According to DFT (PBE), a (010) thin film of Ga$_8$PtZn (ca. 12 Å thick, in the ordered crystal's own setting, outermost Ga sites occupied by Si) has a mean NN distance of 2.467 Å, a vertical distance between the top and bottom atoms of 7.799 Å and a d$_{NN}$ between a substituted site and the rest of the film of 2.417 Å.
According to DFT (PBE), B1 BaS(110) surface (13.7 Å thick film) has a mean NN distance of 3.094 Å, a film thickness t from the outermost nuclear positions of 11.14 Å and a smallest interatomic separation of 3.055 Å.
At the DFT (PBEsol) level, Al$_2$Ga$_2$InSb$_5$(11-20) surface (R3m) (4.4 Å thick film) shows a mean NN distance of 2.630 Å, a film thickness t from the outermost nuclear positions of 3.097 Å and a smallest interatomic separation of 2.601 Å.
At the DFT (PBE) level, MoN$_2$Ti$_3$(100) surface (Imm2) (4.2 Å thick film) shows a mean NN distance of 2.042 Å, a film thickness t from the outermost nuclear positions of 2.682 Å and a smallest interatomic separation of 2.012 Å.
At the DFT (PBEsol) level, CeOPRu(100) surface (P4/nmm) (6.0 Å thick film) shows a mean NN distance of 2.254 Å, a film thickness t from the outermost nuclear positions of 4.034 Å and a smallest interatomic separation of 2.219 Å.
According to DFT (PBE), AlAs$_3$Ga$_2$In$_3$P$_3$(10-10) surface (P31m) (18.5 Å thick film) has a mean NN distance of 2.474 Å, a film thickness t from the outermost nuclear positions of 17.41 Å and a smallest interatomic separation of 2.349 Å.
According to DFT (PBE), a (111) thin film of Ag$_3$Au (about 7 Å thick, with magnesium in place of the outermost silver) has a mean NN distance of 2.921 Å, a vertical distance between the top and bottom atoms of 4.932 Å and a d$_{NN}$ between a substituted site and the rest of the film of 2.931 Å.
At the DFT (PBEsol) level, Cs$_2$Te(001) surface (Pnma) (17.1 Å thick film) shows a mean NN distance of 3.675 Å, a film thickness t from the outermost nuclear positions of 15.13 Å and a smallest interatomic separation of 3.587 Å.
At the DFT-LDA level, the (001) surface of beta-tin Si (I41/amd) (7.9 Å film) shows a mean NN distance of 2.424 Å, a film thickness t from the outermost nuclear positions of 6.738 Å and a smallest interatomic separation of 2.407 Å.
According to DFT (PBEsol), GeO$_4$Si(100) surface (C2/m) (4.4 Å thick film) has a mean NN distance of 1.749 Å, a film thickness t from the outermost nuclear positions of 3.219 Å and a smallest interatomic separation of 1.658 Å.
At the DFT (PBEsol) level, a two-dimensional crystal of Br$_6$CrTi shows a mean NN distance of 2.508 Å, a vertical distance between the top and bottom atoms of 2.899 Å, a unit-cell edge length a of 6.435 Å and an average distance from Br to its 2 nearest neighbors of 2.520 Å.
According to DFT (PBEsol), Ge$_2$Mg$_6$Si(001) surface (Immm) (13.5 Å thick film) has a mean NN distance of 2.721 Å, a film thickness t from the outermost nuclear positions of 11.32 Å and a smallest interatomic separation of 2.686 Å.
According to DFT (PBE), a (001) thin film of NiSi (about 11 Å thick, with cobalt in place of the outermost nickel) has a mean NN distance of 2.312 Å, a vertical distance between the top and bottom atoms of 9.879 Å and a d$_{NN}$ between a substituted site and the rest of the film of 2.222 Å.
According to DFT (PBEsol), the (110) surface of YVO4 (I41/amd) (7.5 Å film) has a mean NN distance of 1.803 Å, a film thickness t from the outermost nuclear positions of 6.955 Å and a smallest interatomic separation of 1.700 Å.
According to DFT (PBEsol), a (001) thin film of SbY (about 12 Å thick, with scandium in place of the outermost yttrium) has a mean NN distance of 2.949 Å, a vertical distance between the top and bottom atoms of 9.266 Å and a d$_{NN}$ between a substituted site and the rest of the film of 2.833 Å.
At the DFT (PBE) level, a two-dimensional crystal of AlN shows a mean NN distance of 1.810 Å, a vertical distance between the top and bottom atoms of 0.000 Å and an average distance from Al to its 3 nearest neighbors of 1.810 Å.